Simulation summary

## ordered W0.75Mo0.25S0.5Se1.5 (P-6m2), neutral Mo self-interstitial (Mo_i), relative to the pure elements, supercell of 36 atoms
r2SCAN+rVV10 results
E_form: 3.03 eV

## La2AgCu3Al4 (P-4m2), neutral Al vacancy (site 3 of 3), 30-atom cell, from the pure elements
PET-OMAD-S (machine-learned potential) results
E_form: 1.27 eV

## intermetallic Ti5In2Sn (I4/mmm), neutral In on the Ti site (In_Ti) (next to 4 Sn and 8 Ti), relative to the pure elements, supercell of 40 atoms
DFT (LDA) results
remark: doubtful: it includes the strain energy of another functional's geometry
E_form: 0.02 eV

## NbTi3O8 (Cm), neutral O vacancy (site 3 of 8), 36-atom cell, from the pure elements
DFT (r2SCAN) results
E_form: 5.59 eV

## barium platinum nickel germanide Ba2Pt4NiGe3 (P-4m2), neutral Pt monovacancy (V_Pt) (site 2 of 3), relative to the pure elements, supercell of 30 atoms
DFT (r2SCAN) results
E_form: 1.17 eV

## Sn5Ge8C (Cm), neutral Ge monovacancy (V_Ge) (site 3 of 8), relative to the pure elements, supercell of 42 atoms
DFT (PBEsol) results
remark: doubtful
E_form: 0.64 eV

## calcium copper oxide CaCuO2 (Cmcm), neutral Cu monovacancy (V_Cu), relative to the pure elements, supercell of 32 atoms
PET-MAD-S 1.6 (machine-learned potential) results
E_form: 1.05 eV

## Ga4Al2P3Sb3 (P3m1), neutral Al vacancy (next to 3 P and 1 Sb), 36-atom cell, from the pure elements
AM05 results
remark: doubtful: it includes the strain energy of another functional's geometry
E_form: 2.63 eV

## MgY2Ni (P4/mmm), neutral Mg-on-Ni antisite, 32-atom cell, from the pure elements
DFT (r2SCAN) results
E_form: 0.84 eV

## intermetallic Hf6RuIn2 (P-62m), neutral Ru on the Hf site (Ru_Hf) (13-fold site), relative to the pure elements, supercell of 27 atoms
hybrid DFT (HSE06) results
remark: doubtful: it includes the strain energy of another functional's geometry
E_form: 0.19 eV

## Ag5SnSe6 (C2/m), neutral Se-on-Ag antisite (site 3 of 3), 36-atom cell, from the pure elements
DFT (PBEsol) results
E_form: 0.27 eV

## intermetallic Sr2Pt4PdGa3 (P-4m2), neutral Pt monovacancy (V_Pt) (site 1 of 3), relative to the pure elements, supercell of 30 atoms
DFT (r2SCAN) results
E_form: 1.85 eV

## intermetallic Mg4AuSn (R-3m), neutral Au self-interstitial (Au_i), relative to the pure elements, supercell of 24 atoms
DFT (r2SCAN) results
E_form: -0.74 eV

## C15 YbCo2, neutral Co monovacancy (V_Co), Co-rich limit, 24-atom supercell
DFT (r2SCAN) results
remark: doubtful: it includes the strain energy of another functional's geometry
E_form: 1.57 eV

## ordered Ga0.25Al0.75Sb (Cc), neutral Al monovacancy (V_Al) (site 3 of 3), relative to the pure elements, supercell of 32 atoms
hybrid DFT (HSE06) results
remark: doubtful: it includes the strain energy of another functional's geometry
E_form: 3.48 eV

## intermetallic LaAgZn2 (Fm-3m), neutral Zn monovacancy (V_Zn), relative to the pure elements, supercell of 32 atoms
DFT (PBEsol) results
remark: doubtful
E_form: 0.64 eV

## Ti2CuAl3 (P3m1), neutral Ti vacancy (next to 6 Al and 6 Ti), 24-atom cell, from the pure elements
DFT (r2SCAN) results
E_form: 2.27 eV

## BaOsFeO6 (P312), neutral Ar interstitial, 27-atom cell, from the pure elements
DFT (r2SCAN) results
remark: doubtful: the reference from which the result counts may be unsound
E_form: 1.85 eV

## scandium lead zirconium oxide Sc2PbZrO6 (R3), neutral O monovacancy (V_O) (site 2 of 2), relative to the pure elements, supercell of 30 atoms
DFT (r2SCAN) results
E_form: 5.85 eV

## intermetallic BaCa6Mg2 (P4/mmm), neutral Xe interstitial defect (Xe_i), relative to the pure elements, supercell of 36 atoms
PET-MAD-S 1.6 (machine-learned potential) results
E_form: 2.29 eV

## yttrium scandium nitride Y3Sc5N8 (C2/m), neutral Cu interstitial defect (Cu_i), relative to the pure elements, supercell of 32 atoms
hybrid DFT (HSE06) results
remark: doubtful: it includes the strain energy of another functional's geometry
E_form: 4.81 eV

## intermetallic Mg3YZn3 (P63/m), neutral Y monovacancy (V_Y), relative to the pure elements, supercell of 28 atoms
SOGGA results
E_form: 2.20 eV

## PtSTe (P21/m), neutral S on the Pt site (S_Pt), relative to the pure elements, supercell of 24 atoms
hybrid DFT (HSE06) results
remark: doubtful: it includes the strain energy of another functional's geometry
E_form: 2.62 eV

## nickel selenide Ni2Se3 (R-3c), neutral Ni monovacancy (V_Ni), Ni-rich limit, 30-atom supercell
MACE-MPA-0 (machine-learned potential) results
E_form: 0.96 eV

## Cr6AlP (Pm-3), neutral Cr-on-Al antisite, 32-atom cell, from the pure elements
DFT (r2SCAN) results
E_form: 1.56 eV

## francium silver sulfide FrAg3S2 (P-3m1), neutral Ag self-interstitial (Ag_i), relative to the pure elements, supercell of 36 atoms
DFT (PBEsol) results
E_form: 1.23 eV

## Hf3Ti2C2N3 (R-3m), neutral C monovacancy (V_C), relative to the pure elements, supercell of 40 atoms
DFT (PBEsol) results
E_form: 1.24 eV

## ordered Mg0.875Zn0.125 (P3m1), neutral Mg on the Zn site (Mg_Zn), Mg-rich limit, 72-atom supercell
AM05 results
remark: doubtful: it includes the strain energy of another functional's geometry
E_form: 0.00 eV

## ordered InP0.125As0.75Sb0.125 (Cm), neutral In monovacancy (V_In) (site 3 of 8), relative to the pure elements, supercell of 32 atoms
r2SCAN+D4 results
remark: doubtful: it includes the strain energy of another functional's geometry
E_form: 3.89 eV

## intermetallic MgIn12Sn3 (P4/mmm), neutral In monovacancy (V_In) (site 1 of 5), relative to the pure elements, supercell of 32 atoms
DFT (PBEsol) results
E_form: 0.43 eV

## intermetallic Mg5Y (R32), neutral Y monovacancy (V_Y), Mg-rich limit, 24-atom supercell
DFT (r2SCAN) results
E_form: 0.95 eV

## Sr2MgPoO6 (C2/m), neutral O vacancy (3-fold site), 30-atom cell, from the pure elements
OFR2 results
remark: doubtful: it includes the strain energy of another functional's geometry
E_form: 2.12 eV